First-principles data

reaction Ta((CH3)3CNH)(NH)* → Ta((CH3)3CNH)N* + H* on N-terminated ε-TaN(10-11) by harmonic transition-state theory on r2SCAN+rVV10//rev-vdW-DF2 (remark: the same calculation in rev-vdW-DF2 missed its lab check on barriers) => log10 of the forward rate constant in s⁻¹ at 200 °C 6.3, log10 of the forward rate constant in s⁻¹ at 300 °C 7.5, log10 of the forward rate constant in s⁻¹ at 400 °C 8.4, common logarithm of the rate constant of the back reaction in s⁻¹ per site, at 300 °C and unit coverages 0.2
reaction Ru(EtCp)2* → Ru(cyclo[C(CHCH3)CHCHCHCH])(EtCp)* + H* on Ru(0001) precovered with 7.5 NH per nm², 1.59 nm² cell by harmonic transition-state theory on optB88-vdW//rev-vdW-DF2 (remark: the same calculation in rev-vdW-DF2 missed its lab check on clean surfaces' barriers; may be too fast, as any rise to the separated fragments isn't counted) => log10 of the forward rate constant in s⁻¹ at 200 °C -0.2, log10 of the forward rate constant in s⁻¹ at 300 °C 2.0, log10 of the forward rate constant in s⁻¹ at 400 °C 3.6
reaction MoO(PhEt)* → Mo(PhEt)* + O* on Mo(110), PhEt: ethylbenzene by harmonic transition-state theory on RPBE//rev-vdW-DF2 (remark: the saddle has no imaginary mode on a rigid slab) => log10 of the forward rate constant in s⁻¹ at 200 °C 6.3, log10 of the forward rate constant in s⁻¹ at 300 °C 7.5, log10 of the forward rate constant in s⁻¹ at 400 °C 8.3, common logarithm of the rate constant of the back reaction in s⁻¹ per site, at 300 °C and unit coverages 5.2
CH3N(C)CH2(ads) → CH3N(C)CH(ads) + H(ads) on the Rh(111) surface by harmonic transition-state theory on optB88-vdW//rev-vdW-DF2 (remark: the same calculation in rev-vdW-DF2 missed its lab check on barriers) => log10 of the forward rate constant in s⁻¹ at 200 °C 6.0, log10 of the forward rate constant in s⁻¹ at 300 °C 7.4, log10 of the forward rate constant in s⁻¹ at 400 °C 8.4, common logarithm of the rate constant of the back reaction in s⁻¹ per site, at 300 °C and unit coverages 7.3
HCN(ads) → CH(ads) + N(ads) on CoSi2(110) with mixed Co/Si termination by harmonic transition-state theory on rev-vdW-DF2 (remark: this method missed its lab check on barriers) => log10 of the forward rate constant in s⁻¹ at 200 °C 2.8, log10 of the forward rate constant in s⁻¹ at 300 °C 4.6, log10 of the forward rate constant in s⁻¹ at 400 °C 5.9, common logarithm of the rate constant of the back reaction in s⁻¹ per site, at 300 °C and unit coverages 2.5, base-10 logarithm of the reactive sticking coefficient at 300 °C -0.4
the reaction Al(EtCp)* → Al* + (EtCp)* on Al/Co-terminated CoAl(110) by harmonic transition-state theory on r2SCAN+rVV10//rev-vdW-DF2 (remark: the same calculation in rev-vdW-DF2 missed its lab check on barriers; DFT didn't follow the whole path; the slab's lower magnetic state isn't used) => log10 of the forward rate constant in s⁻¹ at 200 °C 1.8, log10 of the forward rate constant in s⁻¹ at 300 °C 3.6, log10 of the forward rate constant in s⁻¹ at 400 °C 4.9, common logarithm of the rate constant of the back reaction in s⁻¹ per site, at 300 °C and unit coverages 7.6, base-10 logarithm of the reactive sticking coefficient at 300 °C 0.0
CHCHC* dissociation to CHC* + CH* on Si-terminated WSi2(112) (tetragonal phase) by harmonic transition-state theory on r2SCAN+rVV10//rev-vdW-DF2 (remark: the same calculation in rev-vdW-DF2 missed its lab check on barriers; a much lower path may exist) => log10 of the forward rate constant in s⁻¹ at 200 °C -11.9, log10 of the forward rate constant in s⁻¹ at 300 °C -7.5, log10 of the forward rate constant in s⁻¹ at 400 °C -4.5
NCH2CH2N(ads) → NCH2CHN(ads) + H(ads) on NiAl(110) with mixed Al/Ni termination by harmonic transition-state theory on r2SCAN+rVV10//rev-vdW-DF2 (remark: the same calculation in rev-vdW-DF2 missed its lab check on barriers) => log10 of the forward rate constant in s⁻¹ at 200 °C 5.2, log10 of the forward rate constant in s⁻¹ at 300 °C 6.6, log10 of the forward rate constant in s⁻¹ at 400 °C 7.6, common logarithm of the rate constant of the back reaction in s⁻¹ per site, at 300 °C and unit coverages 7.3